Computed values

compound & system & functional & remark & ⟨d⟩ of the stretching bonds [angstrom] \\
\hline
amorphous SiO2 with 4.1 OH per nm² & band of the symmetric C-H stretch of CH3 bonded to N (2 modes per cell) at the reacting site before the step (O)2Hf(NEtMe)2* + H2O → (O)2Hf(NEtMe)(OH)* + HNEtMe (earlier: Hf(NEtMe)4 binds at O-H and loses NEtMe as HNEtMe, then the grafted group loses NEtMe as HNEtMe to another O-H), 1.5 nm² cell & PBEsol & one small patch, and a learned potential made the glass & 1.110 \\